Calculated properties

[rev-vdW-DF2] OH-terminated α-cristobalite SiO2(101) with 4.9 single Si-OH groups per nm², band of the bend of CH bonded to two C and Hf (the 2nd highest in wavenumber of 5 such; 2 modes per cell) at the reacting site after the step O-Hf(C5H5)2Cl* + H2O → O-Hf(C5H5)2(OH)* + HCl (earlier: HfCp2Cl2 binds at O-H and loses Cl as HCl), 1.6 nm² cell (remark: not checked against measurements; the product may have lower forms): out-of-plane IR intensity per cell = 0.1 km/mol
[PBEsol] Si(110) slab with H atoms on the remaining surface sites, band of the antisymmetric deformation of CH3 bonded to Ge (2 modes per cell) at the reacting site before the step CH3* + H* → CH4(g) (at two bonded surface atoms (Ge-CH3 and Ge-H)), 1.3 nm² cell (remark: not checked against measurements): out-of-plane IR intensity per cell = 3.7 km/mol